A sheet of 1T-SnSe2 [P-3m1] (4 layers) was studied in PBEsol+D3(BJ)+SOC, where its ionisation energy equals 5.85 eV.

A two-dimensional (2D) nanosheet of monoclinic As2Br2ScV [Pm, monoclinic] (thickness of 2 layers) was studied in LDA (remark: doubtful), where its ionisation energy equals 5.20 eV.

Experiment gives HgTe (F-43m) an ionisation energy of 5.5 eV (photoelectric threshold). Within PBEsol, zinc-blende mercuric telluride(110) surface (d_slab = 11.5 Å) is found to have an ionisation energy of 4.84 eV.

Within LDA, monoclinic AlGaInP3(010) surface [Cm, monoclinic] (d_slab = 7.9 Å) is found to have an ionisation energy of 5.65 eV.